Calculated properties

1. hexagonal La$_2$O$_3$ (P-3m1), $\mathrm{Ge_{La}}$-$\mathrm{Vac_{O}}$ pair, ground-state configuration in each charge state: HSE06 (remark: not checked against measurements) biaxial strain coefficient of the formation energy ((001) plane, tensile strain positive) in charge state +3, Fermi energy at the valence-band maximum 193 meV/%, minimum ∂E$_{form}$/∂ε over orientations, uniaxial tension along [100] with lateral relaxation, charge state +3, Fermi level at E$_v$ -42 meV/%, maximum strain derivative of the defect formation energy over orientations, uniaxial tension along [100], charge state +3, Fermi level at the VBM 77 meV/%
2. Ta2N (P-31m), O trapped at a vacancy of Ta, O next to 5 Ta and 2 N: r²SCAN nearest O–Ta separation 2.15 Å, nearest O–N separation 2.55 Å, O–vacancy distance (vacancy on the nearest ideal Ta site) 2.12 Å